We ran PBEsol ΔSCF on r2SCAN+rVV10 geometries on a C atom (bonded to 3 H and Si; one of 5 alike) of intact adsorbed SiMe3(NHSiMe3) on bare m-HfO2(001) surface (at a coverage of 0.95/nm²) (remark: its lab check passed, but had no case like this; the surface is metastable, as it has a lower form; at best metastable, as a reacted form is lower; a bond of the surface opens) and found that its core-level C 1s binding energy (from the vacuum level of the adsorbate-free surface, calibrated to one measured line) is 289.62 eV. We ran PBEsol ΔSCF on r2SCAN+rVV10 geometries on a C atom (in C2H6N; bonded to 3 H and N; one of 2 alike) of the adsorbed product of the step SiMe3(NMe2) → SiMe3* + NMe2* on bare α-quartz SiO2(0001), closed by siloxane bridges (coverage 0.70 per nm²) (remark: its lab check passed, but had no case like this; the product may have lower forms) and found that its core-level C 1s binding energy (from the vacuum level of the adsorbate-free surface, calibrated to one measured line) is 291.04 eV.